Computed values

[transition-state theory with Eckart tunneling on ωB97M-V//ωB97X-D3(BJ)] vapor-phase ligand metathesis of InH2Cl with SiH4 giving InH3 and SiH3Cl (remark: not checked against measurements): log₁₀[k∞(100 °C)/(cm³ molec⁻¹ s⁻¹)] = -24.1, log₁₀[k∞(200 °C)/(cm³ molec⁻¹ s⁻¹)] = -21.7, log₁₀[k∞(300 °C)/(cm³ molec⁻¹ s⁻¹)] = -20.0, log₁₀[k∞(400 °C)/(cm³ molec⁻¹ s⁻¹)] = -18.9
[DFT-HSE06] HfSiO4 (I41/amd), P on Si's site next to Si on Hf's site, in its lowest form at each charge (remark: not checked against measurements): algebraically smallest eigenvalue of Pij, the elastic dipole tensor, in the -1 charge state with EF at the valence-band edge (positive if the crystal expands) = 6.3 eV, middle principal elastic dipole moment at charge -1, Fermi level at VBM (sign convention: positive expands the crystal) = 11.8 eV, largest eigenvalue of the defect force-dipole tensor at charge -1, with the Fermi level at the valence band edge (positive when the defect expands the lattice) = 14.0 eV
[r2SCAN+rVV10] GaN, layered hexagonal, buckling suppressed by constraint, cation-site dopants Mg (16.7%) and Zr (16.7%), epitaxial constraint: wurtzite-phase (0001), biaxial strain +2%, single quasirandom configuration, Ga32Mg8Zr8N48: effective coordination number around Ga = 3.4, average length of bonds to Ga = 1.920 Å, effective coordination number around Mg = 3.9, average length of bonds to Mg = 2.053 Å, effective coordination number around Zr = 4.2, average length of bonds to Zr = 2.076 Å
[HISS] interstitial O near the interface of Hf0.5Zr0.5O2/SiO2 on Si(001), 4.6 Å into the amorphous Hf0.5Zr0.5O2 from interface 3, the second interface of SiO2 with Hf0.5Zr0.5O2, bonded to 1 Hf + 2 Zr at charge -2 (remark: one site in one model; shallow levels aren't counted): single stable charge state over the full range of EF in the Si gap = -2 e
[r2SCAN+rVV10//rev-vdW-DF2] the reaction Ru(cymene)(chd)* → Ru(cyclo[C(CH(CH3)2)CHCHC(CH2)CHCH])(chd)* + H* on Ru(0001) precovered with 7.5 O per nm², 1.59 nm² cell, chd: 1,3-cyclohexadiene, cymene: p-cymene (remark: the same calculation in rev-vdW-DF2 missed its lab check on clean surfaces' barriers; any barrier to entering the layer is left out): transition-state energy relative to the gas-phase reactant = -0.95 eV
[DFT-PBEsol] O diffusion along the Σ11 (113)[1-10] symmetric tilt grain boundary in bcc Mo (remark: the same calculation in r2SCAN missed its lab check): ΔE for moving the solute from its most stable bulk Mo site to the segregation site (negative = downhill) = -2.40 eV
[DFT-r2SCAN] V_O + N near the Al2O3/GaN(0001) interface, interface 2 between GaN (N face, (000-1)) and amorphous Al2O3, 1.1 Å into the Al2O3 (remark: one site in one model; shallow levels aren't counted): equilibrium charge state with EF = E_VBM of GaN = 0.00 e, favored charge state under n-type-limit conditions, EF = EC of GaN = -1 e
[DFT-PBEsol] β-Si3N4(0001) with 6.0 NH2 and 6.0 NH per nm², band of the antisymmetric N-C stretch of CH3 bonded to N (2 modes per cell) at the reacting site after the step N-H* + SiMe2(NMe2)2 → N-SiMe(NMe2)2* + CH4, 1.5 nm² cell (remark: not checked against measurements; the product may have lower forms): IR intensity per cell from the dynamic dipole normal to the surface = 7.6 km/mol
[r2SCAN+rVV10] (111)-oriented germanium in which every top surface atom carries one H atom, etch step (*Ge)2GeF2 → the surface without it + GeF2(g) (GeF2 leaving; once the site has reacted with 1 HF), in-plane cell area of 1.25 nm²: zero-point correction to the reaction energy to the separated products = -0.08 eV
[harmonic transition-state theory on r2SCAN+rVV10//rev-vdW-DF2] decomposition of surface-bound SiH3CH3 to surface-bound SiH2CH3 and H on Si-terminated PtSi(011) (b < a < c) bearing an F precoverage of 5.1 per nm², A = 1.58 nm² (remark: the same calculation in rev-vdW-DF2 missed its lab check on clean surfaces' barriers; any barrier to entering the layer is left out): log10 of the reactive sticking probability at 300 °C, assuming no blocking by the layer = -3.2
[binary-encounter-Bethe (BEB) theory on G0W0 levels//ωB97X-D3(BJ)] gaseous PH2(NH2), name: aminophosphine (remark: not checked against measurements): electron-impact ionization rate constant (Maxwellian EEDF, Te = 2 eV) = 2.6e-16 m³/s, electron-impact ionization rate constant (Maxwellian EEDF, Te = 3 eV) = 2e-15 m³/s, electron-impact ionization rate constant (Maxwellian EEDF, Te = 5 eV) = 1.2e-14 m³/s, electron-impact ionization rate constant (Maxwellian EEDF, Te = 10 eV) = 5.7e-14 m³/s
[r2SCAN-D4//ωB97X-D3(BJ)] gas-phase reaction Hf(N(CH3)2)3Cp + cyclo[NHSiH2NHSiH2] → Hf(NHSiH2NHSiH2N(CH3)2)(N(CH3)2)2Cp, second reactant: a molecular model of a silazane ring of two Si; surface modeled: silicon nitride (remark: not checked against measurements; a structure keeps a stray imaginary mode): enthalpy change of the reaction at 298 K = -123.3 kJ mol⁻¹
[HSE06 ΔSCF on r2SCAN+rVV10 geometries] OH-terminated m-ZrO2(-111) (4.5 bridging OH nm⁻²), C atom (in C11H19O2; bonded to 3 H and C; one of 6 alike) of reacted 2,2,6,6-tetramethyl-3,5-heptanedione (enol) (split into C11H19O2 (on Zr) and H (on O)), adsorbed at an areal density of 0.56/nm² (remark: its lab check passed, but had no case like this; other products may be lower): binding energy Eb of the carbon 1s level with respect to the vacuum level of the surface without adsorbates (calibrated to one measured line) = 289.58 eV
[DFT-HSE06] B4 zinc(II) oxide, N–vacancy complex (N(O)–V(Zn)), net magnetization 1 μB (q = +2), 2 μB (q = +1) (remark: one charge is never the lowest (negative U); the same atoms are lower as another defect; it has rearranged away from the named sites): (2+/+) thermodynamic transition level above the valence band edge = 1.49 eV, (2+/+) thermodynamic transition level below the conduction band edge = 1.06 eV
[LAK on r2SCAN geometries] amorphous ternary oxide containing gallium and zinc in a mole ratio of 5 to 1, O atom (bonded to 3 Ga; 3.36 Å from the defect) at an O vacancy holding one H (charge +1; as H on metal; the missing O was bonded to 3 Ga; nearest metals Ga at 1.7 Å, Ga at 1.8 Å, Ga at 2.6 Å, Ga at 3.3 Å and Ga at 3.4 Å) (remark: such values missed their lab check; a learned potential made the glass; includes a lasting rearrangement of the glass): NQCC C_Q for ¹⁷O = 6.23 MHz
[HSE06 + transition-state theory with a kT/h prefactor] an In dangling bond (backed by two P and one O) near the interface of Al2O3 on In-terminated InP(001), 0.4 Å into the InP from interface 2, the lower cation-terminated (001) face of InP against Al2O3, total charge 0, reaction: In-H + H′2 → In-H′ + HH′ (remark: one path at one site in one model; the products have a lower arrangement; not checked against measurements): base-10 logarithm of the reverse rate constant (s⁻¹) including zero-point energy at 125 °C = 7.3, base-10 logarithm of the reverse rate constant (s⁻¹) including zero-point energy at 400 °C = 9.9
[r2SCAN-D4//ωB97X-D3(BJ)] gaseous Cu(dmae)2, name: bis(2-dimethylaminoethoxo)copper (remark: not checked against measurements): vertical ionization potential = 6.38 eV, adiabatic ionization potential = 6.05 eV, EA_ad (rearranged anion structure) = 0.71 eV
[DFT-PBEsol] zinc blende GaN with Be on 8.33% of the cation sites and Zr on 8.33% of the cation sites, stress-free, one quasi-random Ga40Be4Zr4N48 cell (remark: not checked against measurements): a-axis lattice parameter = 4.497 Å
[PBE0-D3(BJ)/SMD//B3LYP-D4] Si–C bond cleavage by aqueous HF2⁻ in the low-k organosilicate cluster model Si(OH)3-CH3, 2 extra explicit H2O, [etchant] = 1 M, associative pathway (remark: this method missed its lab check): free energy of the pre-reaction complex with respect to the isolated reactants at 25 °C = 2.7 kJ mol⁻¹, free energy of the Si–F bond-forming transition state TS1 relative to the isolated reactants at 25 °C = 59.7 kJ mol⁻¹, free energy of the adduct intermediate relative to the isolated reactants at 25 °C = 46.6 kJ mol⁻¹, ΔG(isolated reactants → transition state 2) for Si–C cleavage accompanied by H transfer at 25 °C = 154.0 kJ mol⁻¹, G(product complex) − G(separated reactants) at 25 °C = -85.3 kJ mol⁻¹
[r2SCAN ΔSCF on r2SCAN+rVV10 geometries] fluorine-terminated anatase TiO2(101) (5.2 terminal F/nm², 5.2 bridging F/nm²), surface Ti atom (bonded to 2 F and 4 O, and to O of the adsorbate; 1.5 Å below the adsorbate-free surface's top heavy atom) beside intact adsorbed HCOOH, adsorbed at an areal density of 0.86/nm² (remark: its lab check passed, but had no case like this; less sure for a transition metal in a compound): ΔEB(Ti 2p3/2) relative to the substrate line = 0.74 eV, Ti 2p3/2 BE shift from the substrate line (initial-state part only) = 0.48 eV, Ti 2p3/2 final-state shift vs. the substrate line = 0.26 eV
[HSE06 on r2SCAN geometries] amorphous Ga-Zn oxide (Ga:Zn = 1:2), O atom (bonded to 1 Ga and 3 Zn; 2.62 Å from the defect) at an O vacancy holding one H (charge -1; as H on metal; the missing O was bonded to 1 Ga and 3 Zn; nearest metals Zn at 1.7 Å, Ga at 1.9 Å, Zn at 1.9 Å, Zn at 2.0 Å and Zn at 3.5 Å) (remark: such values missed their lab check; a learned potential made the glass; it may ionize in a larger cell; metals trap two of the electrons, and in HSE06 such forms are almost never as stable as charge +1; the sign means little, as η is near 1): NQCC C_Q for ¹⁷O = 2.56 MHz
[DFT-r2SCAN] amorphous ternary oxide containing indium and zinc in a mole ratio of 1 to 1, Zn atom (bonded to 4 O; 3.71 Å from the defect) at an O vacancy holding one H (charge +1; as H on metal; the missing O was bonded to 1 In and 2 Zn; nearest metals Zn at 1.8 Å, Zn at 1.9 Å, In at 2.4 Å, In at 3.4 Å and Zn at 3.5 Å) (remark: such values missed their lab check; a learned potential made the glass): ⁶⁷Zn NMR quadrupolar coupling parameter C_Q = 15.8 MHz, quadrupole asymmetry parameter η = 0.43
[DFT-HSE06] rutile GeO2 (P42/mnm), Fe on Ge's site, charge -1, spin 5/2, about D2h symmetry, nucleus: Ge with 6 O at 1.84 to 1.93 Å, 2.87 Å from the atom with the most spin, mean of 2 alike (remark: the isotropic part lacks core polarization): a_iso(⁷³Ge) = -0.75 MHz, ⁷³Ge anisotropic hf coupling A_aniso (A∥ = A_iso + 2A_aniso) = -0.12 MHz
[HSE06 ΔSCF on r2SCAN+rVV10 geometries] silanol-terminated SiO2 (α-cristobalite, (101) face) with 4.9 single ≡Si–OH sites per nm², C atom (in CH2Zn; bonded to 2 H and Zn) of the adsorbed product of the step O-ZnMe* + H → O-Zn(CH2)* + H2 (earlier: ZnMe2 binds at O-H and loses Me as CH4), adsorbed at an areal density of 0.61/nm² (remark: its lab check passed, but had no case like this; the product may have lower forms; less sure, as electrons probably drifted into a level that the hole pulls down; about the mean of a spin-split line): binding energy Eb of the carbon 1s level with respect to the vacuum level of the surface without adsorbates (calibrated to one measured line) = 290.17 eV
[DD-PBE0 on HSE06 geometries] 4H-carborundum, complex formed by P replacing C and vanadium replacing Si, 4H polytype, charge 0, spin 1, on the quasi-cubic site of C and the quasi-cubic site of Si, about C3v symmetry, nucleus: Si with 4 C at 1.84 to 1.93 Å, 2.69 Å from the atom with the most spin, mean of 3 alike (remark: the isotropic part lacks core polarization): Fermi-contact hyperfine coupling a for silicon-29 = -16.0 MHz, silicon-29 dipolar hyperfine coupling constant (A∥ − A_iso)/2 = -0.62 MHz
[LAK on r2SCAN geometries] Ga2O3 with an amorphous structure, Ga atom (bonded to 4 O; 1.45 Å from the defect) at an O vacancy (charge +2; the missing O was bonded to 3 Ga; nearest metals Ga at 1.4 Å, Ga at 2.0 Å, Ga at 2.3 Å, Ga at 2.7 Å and Ga at 3.3 Å) (remark: such values missed their lab check; a learned potential made the glass): ⁷¹Ga QCC (C_Q) = -16.3 MHz
[r2SCAN on r2SCAN+rVV10 geometries] amorphous ZnSnO3, reaction Zn-O + H2O → Zn-OH + H-O of one molecule with one Zn-O bond, at one 1.98 Å bond picked for a low product, with the attacked Zn bonded to 5 O, and the leaving O to 2 Zn and 2 Sn at angles of 94°, 102° and 108° to the bond (remark: the same calculation in r2SCAN+rVV10 missed its lab check on reaction energies; a learned potential made the glass; other bonds change too; the search is unsure in glasses with a metal; the attacked bond doesn't fully break): ΔE_rxn (vs. free molecule + empty glass, negative = favourable) = -0.10 eV
[DFT-r2SCAN] ferroelectric LiTaO3 (R3c), Au on Ta's site (remark: this charge state isn't settled): shortest Au–O separation, defect charge +4 = 1.93 Å, off-center displacement of Au (charge state +4) = 0.14 Å, shortest Au–O separation, defect charge -2 = 2.00 Å, off-center displacement of Au (charge state -2) = 0.06 Å
[HSE06 ΔSCF] amorphous ZrO2 on amorphous SiO2, Si atom (bonded to 3 O at 1.54 to 1.56 Å; 2.2 Å from the defect's centre; 3.6 Å into the amorphous SiO2 from the interface) at an O vacancy (charge +2; 3.1 Å into the amorphous SiO2 from the interface) in a stack (remark: atoms' shifts narrowly missed their lab check; one small model of the interface; the frozen core made Si's shifts 12% too large in test molecules): Si 2p chemical shift relative to the same atom in the absence of the defect = 2.00 eV
[DFT-PBEsol] Co_4 on hydroxylated m-HfO2(-111) (2.3 terminal and 2.3 bridging OH groups per nm²), putative global minimum, unreacted with the surface (remark: the same calculation in r2SCAN+rVV10 missed its lab check): average adatom–adatom binding energy per atom of the cluster, isolated-adatom reference (positive = attractive) = 0.76 eV, energy per atom above the bulk-metal reference = 2.19 eV, E_bind per atom, free-atom reference (positive = stable) = 3.63 eV, E_frag (2 + 2 atoms, fragments adsorbed) = 1.99 eV
[DFT-r2SCAN] amorphous In-Zn oxide (In:Zn = 2:1), O atom (bonded to 4 In; 3.10 Å from the defect) at interstitial H (charge -1; as a hydroxyl; nearest metals In at 2.4 Å, In at 2.6 Å, Zn at 2.7 Å, Zn at 2.7 Å and In at 2.8 Å) (remark: such values missed their lab check; a learned potential made the glass; it may ionize in a larger cell; metals trap two of the electrons, and in HSE06 such forms are almost never as stable as charge +1; the sign means little, as η is near 1): NQCC C_Q for ¹⁷O = -2.28 MHz, quadrupole asymmetry parameter η = 0.92
[LAK on r2SCAN geometries] amorphous In-Ga-Zn-O (In:Ga:Zn = 1:1:2), O atom (bonded to 4 Zn; 3.55 Å from the defect) at interstitial H (charge -1; as a hydroxyl; nearest metals Zn at 2.5 Å, Ga at 2.5 Å, Zn at 2.6 Å, Ga at 2.7 Å and Zn at 2.8 Å) (remark: such values missed their lab check; a learned potential made the glass; metals trap two of the electrons, and in HSE06 such forms are almost never as stable as charge +1; includes a lasting rearrangement of the glass): NQCC C_Q for ¹⁷O = 2.21 MHz